As dangling bond (backed by one Al, one Ga and one In) near the interface of Al2O3 on As-terminated In0.5Ga0.5As(001), 1.0 Å into the In0.5Ga0.5As from interface 2, the lower As-terminated (001) face of In0.5Ga0.5As against Al2O3, total charge 0, reaction: As• + H2O → As-OH + H
functional: LC-ωPBE
remark: one path at one site in one model; the dangling bond's spin starts on another atom; the released atom ends up bonded, not free; an end point may not be fully relaxed; the path dips below its start; not checked against measurements
reaction energy (final less initial state): 0.74 eV

the aqueous cleavage of the Si-C bond of Si(OH)F2-CH2SiH3 (a cluster model of SiC or SiCO) by HF with H3O⁺, 3 further explicit waters, etchant at 1 mol/L, its parts already together, an alternative to the lowest path found, associative path
functional: ωB97M-V/SMD//B3LYP-D4
remark: this method missed its lab check
Gibbs energy barrier at 25 °C (largest rise from the reactants or any minimum reached first): 154.2 kJ/mol

Si0.5Ge0.5(100)-(2×1), with one Cl on each dimer atom, etch step (*Si)SiCl3 → *SiCl + SiCl2(g) (SiCl2 leaving; once the site has reacted with 2 HCl), at the Si that starts bonded to Cl at 2.04, Cl at 2.04, Cl at 2.04 and Si at 2.38 Å, whose 2.04 Å bond breaks, whose 2.38 Å bond breaks, 1.22 nm² cell
functional: transition-state theory on HSE06-D3(BJ)//r2SCAN+rVV10
remark: r2SCAN+rVV10 missed its lab check on barriers; includes the strain of a crowded layer; one random arrangement of the alloy
log10 of the rate constant of crossing the barrier in s⁻¹ (25 °C): -15.0
log10 of the rate constant of crossing the barrier in s⁻¹ (250 °C): -2.9
log10 of the rate constant of crossing the barrier in s⁻¹ (600 °C): 3.6

the first transition state in the aqueous cleavage of the Si-O bond of Si(GeH3)3-OH (a cluster model of SiGe) by HF, 3 further explicit waters, etchant at 1 mol/L, associative path; at this point: Si-F forms and 2 H transfers
functional: ωB97M-V/SMD//B3LYP-D4
Si-O Wiberg bond order (bond to the leaving group): 0.68
intrinsic atomic orbital charge on the central Si: 0.82 e
intrinsic atomic orbital charge on the leaving O: -0.86 e
Si-F Wiberg bond order (forming bond): 0.30

Ru(EtCp)2 adsorbed on bare cubic TaN(100), distorted, not dissociated, surface concentration 0.65E14 cm-2
functional: rev-vdW-DF2
remark: partly dissociated, with a bond stretched by over 18%; the thin slab distorts; the surface is metastable, as it has a lower form; a bond of the surface opens
shortest bond from adsorbate Ru to surface Ta: 2.31 Å

reaction Rh(cod)(Cp)* → Rh(Cp)* + cod* on Rh(111) precovered with 7.6 O per nm², 1.57 nm² cell, cod: 1,5-cyclooctadiene
functional: optB88-vdW//rev-vdW-DF2
remark: the same calculation in rev-vdW-DF2 missed its lab check on clean surfaces' barriers; the layer has a lower arrangement that the search missed; the saddle has no imaginary mode on a rigid slab; the search may have missed a lower arrangement of the layer; DFT didn't follow the whole path
energy of the transition state relative to the gas-phase reactant: 0.24 eV

α-cristobalite SiO2(101) with a surface NH2 density of 4.9 nm⁻², band of the Si-N stretch of NH2 bonded to Si (mixed with the motion of the slab's own bonds; 4 modes per cell) at the reacting site after the step N-H* + HfCl4 → N-HfCl3* + HCl, 1.6 nm² per periodic cell
functional: HSE06-D3(BJ)
remark: such values missed their lab check in r2SCAN+rVV10; one of several forms of this termination; the product may have lower forms
harmonic wavenumber (intensity-weighted mean): 889 cm-1

the reaction Ir(cod)* + O* → Ir* + cyclo[CH(O)CH2CH2CHCHCH2CH2CH]* on Ir(100), cod: 1,5-cyclooctadiene
functional: harmonic transition-state theory on rev-vdW-DF2
remark: this method missed its lab check on barriers; only an estimate, as no saddle converged
log10 of the forward rate constant in s⁻¹ (200 °C, per site at unit coverages): -14.4
log10 of the forward rate constant in s⁻¹ (300 °C, per site at unit coverages): -9.8
log10 of the forward rate constant in s⁻¹ (400 °C, per site at unit coverages): -6.5
log10 of the backward rate constant in s⁻¹ (300 °C, per site at unit coverages): 0.0

SiH3Cl adsorbed on Co/Si-terminated CoSi(100) precovered with 1.3 iPr-amd per nm², 1.56 nm² cell, iPr-amd: N,N'-diisopropylacetamidinate
functional: r2SCAN+rVV10//rev-vdW-DF2
remark: the same calculation in rev-vdW-DF2 missed its lab check on clean surfaces; it may split as it lands; the slab's lower magnetic state isn't used
adsorption energy (negative if bound): -1.92 eV

ZrSi2 (Cmcm), randomly placed Zr atoms on Si sites, 11.8 per 100 lattice sites, or 18% of the Si sites
functional: DFT-PBEsol
remark: the lattice partly rebuilt itself on relaxing; a cell changed shape, which a film might not allow
shortest distance from Zr to the nearest Zr: 2.73 Å
shortest distance from Zr to the nearest Si: 2.53 Å
shortest distance from Si to the nearest Si: 2.30 Å

hexagonal gallium nitride, pair made of a vacancy on the gallium sublattice and substitutional silicon on the gallium site (V_Ga–Si_Ga), charge -2, C1 symmetry, local vibrational mode: the 2nd highest of 6 found about its light atoms, mostly of atoms other than the defect's Si
functional: HSE06 at r2SCAN's lattice
remark: the defect has a further local mode, which wasn't calculated; may lie within the host's longitudinal optical band
harmonic wavenumber: 770 cm-1

vapor-phase ligand metathesis of HfF4 with SnCl4 giving HfClF3 and SnCl3F
functional: transition-state theory with Eckart tunneling on r2SCAN-D4//ωB97X-D3(BJ)
remark: not checked against measurements; overstated, as the saddle lies below the reactants
log10 of the rate constant in cm³ molecule⁻¹ s⁻¹ (100 °C, high-pressure limit): -15.3
log10 of the rate constant in cm³ molecule⁻¹ s⁻¹ (200 °C, high-pressure limit): -13.9
log10 of the rate constant in cm³ molecule⁻¹ s⁻¹ (300 °C, high-pressure limit): -13.3
log10 of the rate constant in cm³ molecule⁻¹ s⁻¹ (400 °C, high-pressure limit): -13.3

SiH3SiH2 adsorbed on the (0001) surface of Ru precovered with 3.1 Me-amd per nm², 1.59 nm² cell, Me-amd: N,N'-dimethylacetamidinate
functional: rev-vdW-DF2
remark: an adsorbate has partly split
shortest bond from adsorbate Si to surface Ru: 2.30 Å
shortest bond from adsorbate H to surface Ru: 1.68 Å
longest Si-H bond length within the adsorbate: 1.86 Å
Si-Si bond length within the adsorbate: 2.78 Å

Na interstitial near the SiO2/Si3N4 interface, 1.6 Å into the amorphous SiO2 from interface 2, bonded to 3 O at charge +1
functional: DFT-HSE06
remark: one site in one model
net spin moment (charge state +1): 0.00 μB
length of the Na atom's shortest bond, to O (charge state +1): 2.384 Å
intrinsic atomic orbital (IAO) charge of the Na atom (charge state +1): 0.87 e

polar orthorhombic Hf0.5Zr0.5O2 (space group Pca2_1) with 6.25% of the cations replaced by Sr and 12.5% by Nb, σ = 0, Hf13Zr13Nb4Sr2O64 SQS (one configuration), monodomain, direction 1 = longest axis, direction 3 = +P defined from the fluorite structure
functional: DFT (LDA)
remark: not checked against measurements
elastic constant C11: 362 GPa
elastic constant C22: 375 GPa
elastic constant C33: 385 GPa
elastic constant C23: 136 GPa
elastic constant C13: 127 GPa
elastic constant C12: 151 GPa

amorphous In-Zn-O with In:Zn = 1:2, O atom (neighbours Zn at 1.98 Å (which has 4 O), In at 2.18 Å (5 O), In at 2.23 Å (6 O), Zn at 2.24 Å (3 O); 3.2 Å from the defect) at an O vacancy (charge 0; the missing O was bonded to 3 Zn; nearest metals Zn at 1.5 Å, Zn at 1.7 Å, Zn at 1.7 Å, Zn at 2.9 Å and Zn at 3.2 Å)
functional: r2SCAN with half a core hole
remark: such values missed their lab check; a learned potential made the glass
shift of the onset of the O K-edge absorption (relative to the same atom without the defect): -0.34 eV
shift of the centroid of the O K-edge absorption (relative to the same atom without the defect): -0.20 eV